HSE06-D3(BJ)//r²SCAN+rVV10 with a CCSD(T) cluster correction run on hydroxylated α-cristobalite SiO₂(101) (4.9 OH/nm², single silanols), etch step (*O)SiF3 + HCl(g) + NH3(g) → *OH + NH3(g) + SiClF3(g) (HCl breaking the last Si-O back bond, with NH3 as the proton's relay; once the site has reacted with 2 HF), 1.63 nm² surface cell (remark: not checked against measurements; a better way to the gas may need less) finished: desorption energy of both gaseous products = 1.06 eV